We ran rev-vdW-DF2 on Co in place of one Ru atom in the top plane of the Ru(10-10) surface (remark: its moment differs between functionals, so its structure may too) and found that its magnetic moment change of the slab is 1.4 μ_B.